Calculated properties

According to HSE06, cubic Cu₂HfIn [Fm3̄m] (remark: not checked against measurements) has a spin-summed Fermi surface area of 24.1 Å⁻², a mean Fermi velocity vF of 9.12 ×10⁵ m/s and a density of states at the Fermi level of 0.262 states/(eV atom).
According to LAK, cubic AuGa₂ [Fm3̄m] (remark: not checked against measurements) has a spin-summed Fermi surface area of 28.1 Å⁻², a mean Fermi velocity vF of 13.2 ×10⁵ m/s and a density of states at the Fermi level of 0.313 states/(eV atom).
According to r2SCAN, ZrAu3 [Pmmn] (with the a axis shorter than b) (remark: not checked against measurements) has a spin-summed Fermi surface area of 22.0 Å⁻², a mean Fermi velocity vF of 5.57 ×10⁵ m/s and a density of states at the Fermi level of 0.481 states/(eV atom).
According to RPBE, tetragonal YAu₂Si₂ [I4/mmm] (remark: not checked against measurements) has a spin-summed Fermi surface area of 17.9 Å⁻², a mean Fermi velocity vF of 8.41 ×10⁵ m/s and a density of states at the Fermi level of 0.264 states/(eV atom).
According to PBEsol, cubic LiCu₂Si [Fm3̄m] (remark: not checked against measurements) has a spin-summed Fermi surface area of 33.9 Å⁻², a mean Fermi velocity vF of 10.9 ×10⁵ m/s and a density of states at the Fermi level of 0.223 states/(eV atom).
According to r2SCAN, D019 Al₃Y [P6₃/mmc] (remark: not checked against measurements) has a spin-summed Fermi surface area of 17.0 Å⁻², a mean Fermi velocity vF of 7.13 ×10⁵ m/s and a density of states at the Fermi level of 0.318 states/(eV atom).
According to r2SCAN, orthorhombic Nb₂B₃ [Cmcm] (remark: not checked against measurements) has a spin-summed Fermi surface area of 28.3 Å⁻², a mean Fermi velocity vF of 7.07 ×10⁵ m/s and a density of states at the Fermi level of 0.271 states/(eV atom).
At the r2SCAN level, CaNi2Si2 [I4/mmm] (remark: not checked against measurements) shows a spin-summed Fermi surface area of 32.3 Å⁻², a mean Fermi velocity vF of 5.85 ×10⁵ m/s and a density of states at the Fermi level of 0.542 states/(eV atom).
At the r2SCAN level, ScRu3C [Pm-3m] (remark: not checked against measurements) shows a spin-summed Fermi surface area of 23.4 Å⁻², a mean Fermi velocity vF of 5.06 ×10⁵ m/s and a density of states at the Fermi level of 0.446 states/(eV atom).
According to r²SCAN+SOC, α-Ti (remark: not checked against measurements; the lattice has imaginary phonons at 295 K in one or more functionals) has a spin-summed Fermi surface area of 25.6 Å⁻², a mean Fermi velocity vF of 3.73 ×10⁵ m/s and a density of states at the Fermi level of 0.793 states/(eV atom).
According to r2SCAN, CsCl-type OsSi (remark: not checked against measurements) has a spin-summed Fermi surface area of 19.0 Å⁻², a mean Fermi velocity vF of 12.7 ×10⁵ m/s and a density of states at the Fermi level of 0.128 states/(eV atom).
According to TASK, fcc Ag (remark: not checked against measurements) has a spin-summed Fermi surface area of 36.0 Å⁻², a mean Fermi velocity vF of 16.2 ×10⁵ m/s and a density of states at the Fermi level of 0.242 states/(eV atom).
At the RPBE level, cubic Pd₃In [Pm3̄m] (remark: not checked against measurements) shows a spin-summed Fermi surface area of 29.4 Å⁻², a mean Fermi velocity vF of 5.26 ×10⁵ m/s and a density of states at the Fermi level of 0.870 states/(eV atom).
According to HSE06, rock-salt TiN [Fm3̄m] (remark: not checked against measurements) has a spin-summed Fermi surface area of 51.2 Å⁻², a mean Fermi velocity vF of 9.34 ×10⁵ m/s and a density of states at the Fermi level of 0.333 states/(eV atom).
According to RPBE, B2 ScAl [Pm3̄m] (remark: not checked against measurements) has a spin-summed Fermi surface area of 15.6 Å⁻², a mean Fermi velocity vF of 5.03 ×10⁵ m/s and a density of states at the Fermi level of 0.407 states/(eV atom).
At the LAK level, hexagonal ZrNiGa [P6̄2m] (remark: not checked against measurements; the lattice has imaginary phonons at 295 K in one or more functionals) shows a spin-summed Fermi surface area of 12.0 Å⁻², a mean Fermi velocity vF of 4.51 ×10⁵ m/s and a density of states at the Fermi level of 0.263 states/(eV atom).
At the PBEsol level, hexagonal NbAu₂ [P6/mmm] (remark: not checked against measurements; the lattice has imaginary phonons at 295 K in one or more functionals) shows a spin-summed Fermi surface area of 18.6 Å⁻², a mean Fermi velocity vF of 7.47 ×10⁵ m/s and a density of states at the Fermi level of 0.290 states/(eV atom).
At the r2SCAN level, hexagonal LiB [P6₃/mmc] (remark: not checked against measurements; the lattice has imaginary phonons at 295 K in one or more functionals) shows a spin-summed Fermi surface area of 17.4 Å⁻², a mean Fermi velocity vF of 8.58 ×10⁵ m/s and a density of states at the Fermi level of 0.177 states/(eV atom).
According to LAK, cubic Nb [Im3̄m] (remark: not checked against measurements) has a spin-summed Fermi surface area of 76.1 Å⁻², a mean Fermi velocity vF of 6.91 ×10⁵ m/s and a density of states at the Fermi level of 1.37 states/(eV atom).
According to TASK, filled Re3B-type V₃PN (remark: not checked against measurements) has a spin-summed Fermi surface area of 26.5 Å⁻², a mean Fermi velocity vF of 3.30 ×10⁵ m/s and a density of states at the Fermi level of 0.604 states/(eV atom).
According to RPBE, tetragonal ScNi₂Si₂ [I4/mmm] (remark: not checked against measurements) has a spin-summed Fermi surface area of 32.5 Å⁻², a mean Fermi velocity vF of 4.53 ×10⁵ m/s and a density of states at the Fermi level of 0.731 states/(eV atom).
According to HSE06, NbRh3 [Pm-3m] (remark: not checked against measurements) has a spin-summed Fermi surface area of 28.6 Å⁻², a mean Fermi velocity vF of 7.70 ×10⁵ m/s and a density of states at the Fermi level of 0.364 states/(eV atom).
At the RPBE level, monoclinic AuAl [P2₁/m] (remark: not checked against measurements) shows a spin-summed Fermi surface area of 22.7 Å⁻², a mean Fermi velocity vF of 11.1 ×10⁵ m/s and a density of states at the Fermi level of 0.244 states/(eV atom).
At the PBEsol level, tetragonal CaCo₂Si₂ [I4/mmm] (remark: not checked against measurements) shows a spin-summed Fermi surface area of 20.5 Å⁻², a mean Fermi velocity vF of 5.08 ×10⁵ m/s and a density of states at the Fermi level of 0.386 states/(eV atom).